PtAu (P4/nmm) | MS2 | density of states within about 0.2 eV of the Fermi level: 0.942 states/eV per atom | mean Fermi velocity: 3.983 10⁵ m/s | energy relative to the CuPt type structure: 2.02 meV/atom
TbRu2B2 (I4/mmm), -1.5% uniaxial strain along [110] | PBEsol+SOC | density of states within about 0.2 eV of the Fermi level: 1.697 states/eV per atom | largest spin moment on one atom: 5.761 μB | largest orbital moment on one atom, in size: 1.479 μB
NbTaCS2 (C2/m), lattice fixed to that of TaNbCSe2 | r²SCAN+D3(BJ) | density of states within about 0.2 eV of the Fermi level: 0.285 states/eV per atom
Cu2NiFe (P4mm) | r²SCAN+SOC | density of states within about 0.2 eV of the Fermi level: 0.533 states/eV per atom | largest spin moment on one atom: 2.934 μB | largest orbital moment on one atom, in size: 0.051 μB
W2Ta2CN3 (Pm) | HSE | density of states within about 0.2 eV of the Fermi level: 0.207 states/eV per atom
Mg3Cu2In (P4/mmm), -0.75% biaxial strain in the (001) plane | HSE | density of states within about 0.2 eV of the Fermi level: 0.275 states/eV per atom
CoB (Cmcm) | HSE | density of states within about 0.2 eV of the Fermi level: 0.178 states/eV per atom | mean Fermi velocity: 4.641 10⁵ m/s
ZnMgLa2N (P4/mmm), at 3 GPa | HSE | density of states within about 0.2 eV of the Fermi level: 0.546 states/eV per atom
AgTaS3 (Cmcm) | r²SCAN | density of states within about 0.2 eV of the Fermi level: 0.019 states/eV per atom
ZrHfS2Te2 (Cm), (100) in-plane biaxial strain of +1% | rVV10 | density of states within about 0.2 eV of the Fermi level: 0.108 states/eV per atom | energy relative to the unstrained cell: 1.661 meV/atom | mean in-plane stress, positive in tension: 0.968 GPa
TaTi3CN3 (P-6m2) | r²SCAN (remark: doubtful) | density of states within about 0.2 eV of the Fermi level: 0.468 states/eV per atom
CuPd7 (Fm-3m) | LDA (remark: doubtful) | density of states within about 0.2 eV of the Fermi level: 1.540 states/eV per atom
Sn4Si3C (P3m1) | LDA | density of states within about 0.2 eV of the Fermi level: 0.145 states/eV per atom
PtAg3 (Pm-3m) | r²SCAN+SOC | density of states within about 0.2 eV of the Fermi level: 0.304 states/eV per atom | mean Fermi velocity: 8.925 10⁵ m/s
Ga2CuPd4Y (P4/mmm) | r²SCAN+SOC | density of states within about 0.2 eV of the Fermi level: 0.494 states/eV per atom
LiIr2Zr (P4/mmm) | LDA | density of states within about 0.2 eV of the Fermi level: 0.523 states/eV per atom
NiAs-type TiSe (P63/mmc) | LDA | density of states within about 0.2 eV of the Fermi level: 0.672 states/eV per atom | mean Fermi velocity: 2.309 10⁵ m/s
YGe2 (P6/mmm) | HSE | density of states within about 0.2 eV of the Fermi level: 0.393 states/eV per atom | mean Fermi velocity: 8.115 10⁵ m/s
Ti3TaSi4 (Pm) | rMS-RPBEl | density of states within about 0.2 eV of the Fermi level: 0.480 states/eV per atom
Y3AsTe2 (P-3m1), (0001) in-plane biaxial strain of +1.5% | GGA-PBEsol | density of states within about 0.2 eV of the Fermi level: 0.451 states/eV per atom | energy relative to the unstrained cell: 3.526 meV/atom | mean in-plane stress, positive in tension: 1.355 GPa
rutile-type RuO2 | WC | density of states within about 0.2 eV of the Fermi level: 0.586 states/eV per atom
Pt2YCa (Fm-3m) | r²SCAN+SOC | density of states within about 0.2 eV of the Fermi level: 0.423 states/eV per atom | mean Fermi velocity: 7.956 10⁵ m/s
A15 SnTa3, -1.5% uniaxial strain parallel to [111] | r²SCAN-L | density of states within about 0.2 eV of the Fermi level: 1.115 states/eV per atom
RaCu2Cl6 (Immm), on the lattice of RaAg2Cl6 | GGA-PBEsol | density of states within about 0.2 eV of the Fermi level: 0.553 states/eV per atom